First-principles data

r2SCAN+rVV10 predicts that CH4 adsorbed on amorphous SiO2 with 4.1 F per nm² (coverage 0.69 per nm², intact) (remark: not checked against measurements; one small patch, and a learned potential made the glass; the surface is metastable, as it has a lower form) has an adsorption energy (negative if bound) of -0.20 eV. PBE0-D3(BJ)/SMD//B3LYP-D4 with 12 explicit outer waters gives the aqueous equilibrium [SnF2(H2O)4]²⁺ + F⁻ ⇌ [SnF3(H2O)3]⁺ + H2O (remark: the same calculation in ωB97M-V/SMD missed its lab check; the method's mean absolute error on like measurements is 2.2 log units) a log10 of the association constant at 25 °C of 3.8. r2SCAN gives the V_B–H complex in ZrB2 in P6/mmm (remark: not checked against measurements) a log₁₀ c_v for 50% H trapping at 100 °C (c_v in vacancies per host atom) of -26.9, a log₁₀ c_v for 50% H trapping at 400 °C (c_v in vacancies per host atom) of -15.3 and a log₁₀ c_v for 50% H trapping at 800 °C (c_v in vacancies per host atom) of -9.9. transition-state theory with Eckart tunneling on PBE0-D3(BJ)//ωB97X-D3(BJ) predicts that the insertion ZrF4(g) + SiH2(g) → Zr(SiH2F)F3(g) (remark: the same calculation in ωB97M-V missed its lab check on rates; in ωB97M-V at 300 °C it's limited by collisions, so only an upper bound; overstated, as the saddle lies below the reactants; may be far slower at low pressure) has a log10 of the bimolecular rate constant in cm³/(molecule·s) at 100 °C (high-pressure limit) of -9.4, a log10 of the bimolecular rate constant in cm³/(molecule·s) at 200 °C (high-pressure limit) of -9.3, a log10 of the bimolecular rate constant in cm³/(molecule·s) at 300 °C (high-pressure limit) of -9.3 and a log10 of the bimolecular rate constant in cm³/(molecule·s) at 400 °C (high-pressure limit) of -9.2. HSE06 predicts that N on C's site next to interstitial C in C in Fd-3m (in its lowest form at each charge) has a ΔE_f (q = 0) at a hydrostatic volume change ΔV/V_0 = -1.5% of 432 meV, a ΔE_f (q = 0) at a hydrostatic volume change ΔV/V_0 = +1.5% of -421 meV, a ΔE_f at -2% biaxial strain in the (001) plane, lowest-energy defect orientation, q = 0 of 233 meV, a ΔE_f at +2% biaxial strain in the (001) plane, lowest-energy defect orientation, q = 0 of -1359 meV, a formation energy at -1% strain under [110] uniaxial stress relative to the unstrained crystal, charge state 0, energetically most favourable orientation of 45 meV and a formation energy at +1% strain under [110] uniaxial stress relative to the unstrained crystal, charge state 0, energetically most favourable orientation of -343 meV. r2SCAN gives WSi2 in I4/mmm (C11b structure, [100] tension at a constant hydrostatic pressure of 8 GPa, other stress components relaxed, stress and strain relative to the hydrostatic state) an interatomic distance for the most elongated Si–Si neighbor pair under 12.5% tensile strain of 2.694 Å. r2SCAN+rVV10//rev-vdW-DF2 predicts that the (011) surface of ZrSi2 in Cmcm (outer planes as cut: Zr/Si/Si/Zr at depths of 0.0/0.2/0.6/0.8 Å, axes: 3.7 × 14.8 × 3.7 Å) (remark: not checked against measurements) has a specific surface energy (at mid-range chemical potentials) of 2.06 J/m². PBEsol + transition-state theory with r2SCAN vibrations gives Cu3Al in Pmmn (no deviation from stoichiometry, axial ratio b/a greater than 1) (remark: the same calculation in r2SCAN missed its lab check on diffusion in compounds; leaves out a mechanism that could be faster; a lower path may exist) an E_a of the net-transport (non-tracer) diffusivity of Cu along a at 300 °C of 1.93 eV, a lg D of Cu parallel to a at 100 °C, mass-transport diffusivity rather than tracer diffusivity, D in cm² s⁻¹ of -27.5, a lg D of Cu parallel to a at 300 °C, mass-transport diffusivity rather than tracer diffusivity, D in cm² s⁻¹ of -18.4 and a lg D of Cu parallel to a at 400 °C, mass-transport diffusivity rather than tracer diffusivity, D in cm² s⁻¹ of -15.9. HSE06-D3(BJ)//r2SCAN+rVV10 gives the etch step SF4(g) → F (on 1 Ga) + SF3 (on 1 O) (SF4 breaking its S-F bond) on clean amorphous InGaZnO4 surface (lateral cell size: 1.16 nm²) (remark: one patch of a glass that a learned potential made) a calculated initial thin-slab band gap including surface states of 2.98 eV, a vacuum-referenced highest occupied eigenvalue of the slab prior to the step of -8.02 eV, a pre-reaction lowest unoccupied energy level of the slab with respect to vacuum of -5.04 eV and a calculated thin-slab band gap including surface states with the products adsorbed of 3.08 eV. optB88-vdW on rev-vdW-DF2 geometries predicts that an ordered monolayer of the thiol C12H26S (R-SH → RS* + ½ H2, R = dodecyl) on pristine TiN(100) (coverage 4.48 molecules nm⁻², 2 per surface cell) (remark: this kind of calculation missed its lab check; such changes were mostly too negative; noisy by about 0.05 eV) has a work function change upon coating of 0.92 eV. unimolecular rate theory on CCSD(T)//PBE0-D3(BJ) gives gaseous IrF5 (10 Pa in a N2 background of 100 Pa) (remark: the same calculation in ωB97M-V missed its lab check on main-group rates) a common logarithm of the upper bound to the total one-step unimolecular thermal decomposition rate in s⁻¹ at 100 °C of -7.1, a common logarithm of the upper bound to the total one-step unimolecular thermal decomposition rate in s⁻¹ at 200 °C of -2.7, a common logarithm of the upper bound to the total one-step unimolecular thermal decomposition rate in s⁻¹ at 300 °C of -0.1, a common logarithm of the upper bound to the total one-step unimolecular thermal decomposition rate in s⁻¹ at 400 °C of 1.7 and a temperature where the upper bound to the summed rate of one-step unimolecular decomposition pathways equals 0.01 s⁻¹ of 225 °C. PBE0-D3(BJ) on r2SCAN+rVV10 geometries gives the reaction Si-CH3 + H2S → Si-SH + CH4 of one molecule with one Si-CH3 bond in a-SiCN:H with 39 at.% H (modeled as Si36N22C28H54) (at one 1.87 Å Si–C linkage selected for a low-energy final state, target Si bonded to 2 N and 2 C, leaving C to 3 H and 1 Si, with Si–C–X angles of 109°, 110° and 114°) (remark: the same calculation in r2SCAN+rVV10 missed its lab check on reaction energies; the glass is a bond-switching model) an overall reaction energy from the separated molecule and glass to the reacted glass and gaseous by-product (negative if exothermic) of -1.07 eV. ωB97M-V//ωB97X-D3(BJ) predicts that the gas-phase dissociation MoCl3(NEtMe)⁻ → MoCl3⁻ + NEtMe (remark: not checked against measurements) has an energy of dissociation at 0 K of 2.51 eV. scalar-relativistic PBE0 predicts that the K–Fe pair (neutral atoms, isolated) (lowest electronic state found, relative to the separated-atom limit) (remark: not checked against measurements) has a potential energy of interaction with the atoms 0.2 Å apart of 9365.2 eV, a potential energy of interaction with the atoms 0.25 Å apart of 5845.0 eV, a potential energy of interaction with the atoms 0.3 Å apart of 3795.0 eV, a potential energy of interaction with the atoms 0.35 Å apart of 2540.9 eV, a potential energy of interaction with the atoms 0.4 Å apart of 1766.1 eV and a potential energy of interaction with the atoms 0.45 Å apart of 1274.9 eV. rev-vdW-DF2 predicts that H2 adsorbed on Mo(110) precovered with 8.9 Cl per nm² (1.12 nm² cell) (remark: this method missed its lab check on clean surfaces) has an adsorption energy E_ads (negative = bound) of -0.05 eV. ωB97X-D3(BJ) predicts that gaseous ZnCl(OMe)⁺ (doublet, cation of: chloro(methoxo)zinc) has a zero-point energy of 1.077 eV, a lowest harmonic frequency of 68 cm-1 and a harmonic wavenumber of the highest-frequency mode of 3178 cm-1. ωB97M-V/SMD//B3LYP-D4 predicts that the second transition state in the aqueous cleavage of the Si-H bond of Si(OSiH3)(SiH3)(OH)-H (a cluster model of silicon with oxygen) by HF2⁻ (3 further explicit waters, etchant at 1 mol/L, associative path; at this point: Si-H breaks and H transfer) has a Wiberg bond order (WBO) of the silicon–hydrogen bond to the leaving group of 0.40, an intrinsic atomic orbital partial charge on the central silicon atom of 1.43 e and a net atomic charge of the leaving H from IAO population analysis of -0.34 e. transition-state theory on optB88-vdW//r2SCAN+rVV10 predicts that tetrakis(dimethylamido)hafnium adsorbed on a full inhibitor layer of methanethiol (bound by MeSH + OH* → CH3S* + H2O; 3.3 per nm²) on amorphous HfO2 with 6.7 OH per nm² (1.19 nm² cell) (remark: not checked against measurements; one patch of a glass that a learned potential made; with estimated vibrations) has a log10 of the rate coefficient for molecular desorption in s⁻¹ at 150 °C of 11.7. r2SCAN+rVV10//rev-vdW-DF2 gives CH3C(O)CHCCH2 adsorbed on the Si-terminated NiSi2(111) surface (remark: the same calculation in rev-vdW-DF2 missed its lab check) an adsorption energy E_ads (negative = bound) of -3.18 eV and a formation energy relative to CH4(g), H2O(g) and H2(g) of 4.93 eV. r2SCAN gives the V_O–Al_Ge center in rutile GeO2 in P42/mnm (q = -1) (remark: such values missed their lab check) an initial-state O 1s BE shift vs. pristine bulk (one atom, 3.6 Å from defect center) of -0.64 eV. PBEsol gives the Σ5 (201) twin boundary in B20 CoSi (remark: not checked against measurements) a W_sep of 3.90 J/m². r2SCAN+rVV10 gives EtSH adsorbed on β-Si3N4(0001) with 6.0 F and 6.0 NH per nm² (intact molecule, surface coverage 0.67 nm^-2) a net charge of the adsorbed species by Bader partitioning of 0.05 e and an E_vac(after adsorption) − E_vac(before adsorption) of -0.29 eV. scalar-relativistic r2SCAN predicts that the B–Sr pair (neutral atoms, isolated) (spin-polarized (unrestricted), lowest state found) has a net unpaired electron count at an internuclear distance of 0.125 Å of 1, a net unpaired electron count at an internuclear distance of 0.15 Å of 1, a net unpaired electron count at an internuclear distance of 0.2 Å of 1, a net unpaired electron count at an internuclear distance of 0.25 Å of 1, a net unpaired electron count at an internuclear distance of 0.3 Å of 1 and a net unpaired electron count at an internuclear distance of 0.35 Å of 1. r2SCAN ΔSCF predicts that an O atom (bonded to 1 W at 1.96 Å and 2 Zr at 2.07 to 2.14 Å; 1.9 Å into the orthorhombic Hf0.5Zr0.5O2 from the electrode's outer plane that the polarization points away from) in a stack of orthorhombic Hf0.5Zr0.5O2 capacitor with W(001) electrodes (remark: atoms' shifts narrowly missed their lab check; one small model of the interface; the shift's zero is unsure by a few tenths of an eV) has an O 1s core-level shift relative to the mean binding energy in orthorhombic Hf0.5Zr0.5O2 3 to 5.5 Å from the metal of -0.43 eV. ωB97M-V//r2SCAN+rVV10 gives HNMe2 adsorbed on Si(100)-(2×1), with one OH and one H on each dimer, and every OH on the same side of the row (intact molecule, surface coverage 0.85 nm^-2) (remark: not checked against measurements) an adsorption energy (negative if bound) of -0.76 eV. CCSD(T)//PBE0-D3(BJ) gives the gas-phase reaction WOCl3 → WCl3 + O (remark: not checked against measurements) a molar enthalpy of reaction at 298 K of 675.5 kJ/mol. HSE06 predicts that a single N-for-O substitution in an amorphous oxide with cation composition In:Ga:Zn = 3:1:2 (O site, originally CN = 4 with r(O–In) = 2.10, 2.18, 2.21, 2.27 Å) (remark: a learned potential made the glass; not checked against measurements, and a related check on crystals missed; a single hole may be bound too weakly; one site in one model; includes a lasting rearrangement of the glass) has an effective correlation energy U of -0.32 eV. r2SCAN predicts that the silicon vacancy in the silicon core of the 90° basal Shockley partial dislocation in SiC in P63mc (4H polytype, Burgers vector 1/3⟨1-100⟩, line along ⟨11-20⟩, glide plane (0001), core structure: glide set, with the double-period reconstruction, one defect per 12.3 Å of line) (remark: not checked against measurements; a neighbour fills the vacancy at the core or in the bulk) has a Fermi level above the bulk VBM at which the defect at the core changes between charge states +2 and +1 of 0.78 eV, a Fermi level above the bulk VBM at which the defect at the core changes between charge states +1 and 0 of 1.20 eV, a Fermi level above the bulk VBM at which the defect at the core changes between charge states 0 and -1 of 1.56 eV, a Fermi level above the bulk VBM at which the defect at the core changes between charge states -1 and -2 of 2.07 eV, a charge transition level ε(+2/+1) in the bulk, relative to the VBM of 0.93 eV and a charge transition level ε(+1/-1) in the bulk, relative to the VBM of 1.42 eV. LAK + Boltzmann transport with a constant mean free path predicts that ε-Cu3Sn in Pmmn (r2SCAN-relaxed structure, a < c < b) (remark: the same calculation in r2SCAN missed its lab check) has an ordinary Hall coefficient for B ∥ a and ω_cτ ≪ 1 at 295 K (R_H < 0 for electrons) of 0.805 ×10⁻¹⁰ m³/C, a low-field ordinary Hall constant at 295 K for a field applied along the b direction (positive if hole-like) of 1.14 ×10⁻¹⁰ m³/C, a low-field ordinary R_H (295 K, H ∥ c) of 1.65 ×10⁻¹⁰ m³/C and an ordinary ⟨R_H⟩ (295 K, B → 0, orientation average) of 1.20 ×10⁻¹⁰ m³/C. PBEsol on r2SCAN geometries gives glide by [010] on the (001) slip plane of TiAl3 in I4/mmm (interlayer distance across the slip plane: 2.14 Å) (remark: not checked against measurements) an unstable SFE with out-of-plane relaxation only of 1991 mJ/m². PBEsol + harmonic transition-state theory on rescaled r2SCAN geometries and vibrations predicts that interstitial O (O_i) diffusion in TaC in Fm-3m (at 1 bar O2, assuming a dilute solution and no compound formation) (remark: not checked against measurements) has a common logarithm of the permeability coefficient in atoms per metre per second at 100 °C of -23.1, a common logarithm of the permeability coefficient in atoms per metre per second at 400 °C of -4.9 and a common logarithm of the permeability coefficient in atoms per metre per second at 800 °C of 3.6. RPBE-D3//r2SCAN+rVV10 predicts that HF adsorbed on the clean InP(110) surface (intact molecule, surface coverage 0.68 nm^-2) (remark: the same calculation in r2SCAN+rVV10 missed its lab check) has an adsorption energy (negative if bound) of -0.50 eV.